With HSE06@PBE, we obtain for magnesium zinc sulfide (MgZn2S3) (P3m1) a calculated smallest direct gap of 3.533 eV.

With PBEsol, we obtain for AgSbS (C2/m) (at 1.5 gigapascals) a V/N of 21.9 Å^3/atom.

With HSE06, we obtain for ordered Hg0.25Mg0.75S0.75Se0.25 (R3m) a calculated smallest direct gap of 2.116 eV.

Calculations on Sn4Te4SSe3 (Cm) with LDA yield a V/N of 26.3 Å^3/atom.